Computed values

When the Ca + In system (two neutral atoms in free space) (state: lowest found, energy reference: free atoms) is calculated with scalar-relativistic Hartree-Fock (remark: not checked against measurements), the energy relative to the separated atoms at R = 2 Å is 5.603 eV, the energy relative to the separated atoms at R = 2.2 Å is 2.990 eV, the energy relative to the separated atoms at R = 2.4 Å is 1.532 eV, the energy relative to the separated atoms at R = 2.6 Å is 0.763 eV and the energy relative to the separated atoms at R = 2.8 Å is 0.192 eV.